Computed values

At the PBEsol level, rhombohedral Mg₂SSe (#166) (at 10 GPa) (remark: without LO-TO splitting) shows an ω_max(Γ) of 384 cm^-1.